When an antipolar Pbca HfO2 (010) slab in vacuum (5 cation layers) (indexed with a = 10.0 Å, b = 5.2 Å, c = 5.0 Å, no adsorbates) is calculated with r²SCAN+rVV10 (remark: not checked against measurements), the mean cation Bader charge in cation layer 1 (counted from the surface, mean of both faces) is 2.57 e, the mean cation Bader charge in cation layer 2 (counted from the surface, mean of both faces) is 2.65 e and the mean cation Bader charge in cation layer 3 (counted from the surface, mean of both faces) is 2.66 e.

When one N2 molecule in a-SiO2 (1 OH per 6 Si, Si36O75H6 supercell) (at the bottleneck in one periodic cell, closest contact 2.12 Å between N of the gas and H of the glass, opening centred 0.96 Å from the nearest atom of the undisturbed structure) is calculated with r²SCAN+rVV10 (remark: not checked against measurements; the glass is a bond-switching model; the barrier is only a lower bound for its path), the barrier to permeation (highest point of the easiest path through the glass, relative to the free gas) is 0.76 eV, the barrier to diffusion (highest point of the easiest path through the glass, relative to the lowest site) is 1.02 eV and the zero-point correction to the barrier to permeation is 0.04 eV.

When aqueous [BF(OH)2] (trigonal planar, singlet) is calculated with ωB97M-V/SMD//B3LYP-D4 with no outer waters, the Wiberg bond order from B to F is 0.82 and the Wiberg bond order from B to hydroxide is 1.02.

When interstitial Zn in zinc-blende SiGe (space group F-43m) (an ordered alloy, net spin 0 μB at charge +2 and 1 μB at charge +1) is calculated with HSE06 hybrid DFT (remark: such barriers missed their lab check, and real ones can be far lower), the classical capture barrier from the configuration-coordinate curves (hole capture at charge +1) is 0.32 eV and the Marcus capture barrier (hole capture at charge +1) is 0.36 eV.

When the reaction O-H* + MoO2Cl2 → O-MoO2Cl* + HCl at a full inhibitor layer of acetylacetone (enol) (bound by Hacac + OH* → C5H7O2* + H2O; 3.0 per nm²), less one molecule per cell, on hydroxylated m-ZrO2(-111), bridging OH coverage 4.5 nm⁻² (A = 1.33 nm² per cell) is calculated with ωB97M-V//r²SCAN+rVV10 (remark: not checked against measurements; from a constrained structure, not a true saddle; the reference layer relaxed to a lower form), the transition-state energy (relative to the separated reactants) is -1.79 eV and the shift of the transition-state energy by the inhibitor (inhibited less uninhibited surface, each at its best site) is 0.36 eV.

When AlH3(N(CH3)3) adsorbed on Al/Ni-terminated NiAl(110) precovered with 8.5 CO per nm² (in-plane cell area 0.94 nm²) is calculated with rev-vdW-DF2, the net Bader charge on the adsorbate is 0.13 e, the work function change on adsorption is -2.08 eV and the highest harmonic wavenumber of the adsorbate is 3084 cm-1.

When an O atom (bonded to 3 In and 1 Zn at 2.15 to 2.23 Å) in amorphous In-Ga-Zn oxide (In:Ga:Zn = 2:2:1) (defect-free, quenched sample 7) is calculated with LAK on r²SCAN geometries (remark: such values missed their lab check; a learned potential made the glass), the quadrupole coupling C_Q of ¹⁷O is 2.04 MHz.

When gaseous VCl3(NHMe)⁻ (triplet, anion of: trichloro(methylamido)vanadium) is calculated with ωB97X-D3(BJ), the zero-point energy is 1.545 eV.